First-principles data

Within harmonic transition-state theory on optB88-vdW//rev-vdW-DF2, SiH2Cl2* → SiH2Cl* + Cl* on Si-terminated NbSi2(10-12) with 13.7 Si/nm² preadsorbed (1.53 nm² cell) (remark: the same calculation in rev-vdW-DF2 missed its lab check on clean surfaces' barriers; the surface itself rearranges; the layer has a lower arrangement that the search missed) is found to have a log₁₀(k_−1/s⁻¹), reverse step, per site with θ = 1 for each reacting adsorbate, T = 300 °C of -3.0.
Within r²SCAN-D4/SMD//B3LYP-D4, the aqueous oxidation of the Si-Si bond of SiF3-SiH2PH2 (a cluster model of phosphorus-doped silicon) by H2O2 (3 further explicit waters, etchant at 1 mol/L, multistep oxidation) (remark: this method missed its lab check; in ωB97M-V/SMD it lies below a neighboring minimum, so is no barrier from that side) is found to have a ΔG of TS2 vs. separated reactants (H transfer, 25 °C) of 15.7 kJ mol⁻¹.
scission of SiH3N(CH3)2* into N(CH3)2* and SiH3* on Si-terminated MoSi2 (112) in its tetragonal form, precovered with 8.1 CO per nm² (1.24 nm² cell) was studied in harmonic transition-state theory on rev-vdW-DF2 (remark: this method missed its lab check on clean surfaces' barriers; the surface itself rearranges; the layer rearranges into a lower form than its reference; the layer has a lower arrangement that the search missed; counts from the reactant's rearranged layer; the top may be too high, as its layer is in a higher form than the reactant's; may include a further rebuilding of the surface; may be too fast, as any rise to the separated fragments isn't counted), where its log₁₀ of the forward rate constant k_f (s⁻¹) at 200 °C equals -14.5, its log₁₀ of the forward rate constant k_f (s⁻¹) at 300 °C equals -10.1 and its log₁₀ of the forward rate constant k_f (s⁻¹) at 400 °C equals -7.1.
The Zn–Zr complex (Zn(Al)–Zr(Al)) in corundum (Al2O3) (in its lowest form at each charge) was studied in HSE06 (remark: not checked against measurements), where its V_rel (q = -1, E_F = VBM) equals 18.0 Å^3 and its relaxation volume in charge state -1 with the Fermi level at the conduction band minimum equals 9.8 Å^3.
Zn on a lattice site in C (Fd-3m, No. 227) (charge +1, spin 3/2, about Td symmetry, nucleus: C with 4 C at 1.53 to 1.54 Å, 3.72 Å from the atom with the most spin, mean of 12 alike) was studied in HSE06, where its isotropic HFCC for ¹³C equals 1.49 MHz, its b(¹³C) (where A∥ = a + 2b) equals 0.56 MHz, its net unpaired spin inside the atomic Voronoi polyhedron equals 0.009 electrons, its s-orbital spin population in the atom's PAW sphere equals 0.001 electrons and its net p-electron spin within the atom's projector augmented-wave sphere equals 0.006 electrons.
P-4m2 InAlP2 doped with 6.8×10^20 cm^-3 Te on P sites (3.12% substitution) (ordered alloy, periodic array of neutral dopants, at the undoped r2SCAN lattice, no spin-orbit coupling) was studied in TASK on r²SCAN geometries (remark: the same calculation in HSE06 missed its lab check; the band edge that is followed isn't the host's outermost in this method), where its calculated band gap change of the undoped host at the same electron concentration in a jellium background equals -0.033 eV.
Within DD-PBE0 on HSE06 geometries, an Y atom occupying a Hf lattice site in HfO2 (Pca2_1, No. 29) (charge 0, spin 1/2, about C1 symmetry, nucleus: Hf with 7 O at 2.09 to 2.21 Å, 2.13 Å from the atom with the most spin) (remark: a lower, rearranged state exists; the defect's images may have set the spin's place; the electron may be partly the host's own) is found to have a net unpaired spin inside the atomic Voronoi polyhedron of -0.008 electrons.
The Ga–Ga complex (Ga(Si)–Ga(Si)) in low quartz (SiO2) (in its lowest form at each charge) was studied in r2SCAN (remark: the supercell may bias an open shell's anisotropy; not checked against measurements), where its ∂E^f/∂ε_biax, (001) plane, tensile ε > 0, q = -1, E_F = VBM equals -87 meV/%, its strain sensitivity of the defect formation energy under [100] uniaxial tensile stress, signed minimum over orientations (q = -1, Fermi level at VBM) equals -55 meV/% and its upper limit over orientations of the formation energy vs. tensile strain slope, uniaxial stress along [100], charge -1, Fermi energy at the valence band edge equals -25 meV/%.